Computed values

Task: estimate the PET-OMAD-S (machine-learned potential) result for Cd$_{4}$S$_{2}$SeTe (R3m, No. 160) (uniaxially strained by -0.75% along [1$\bar{1}$00]).
Answer: minimum optical phonon frequency ω$_{min}$ at the Γ point (imaginary modes negative) 24.35 cm⁻¹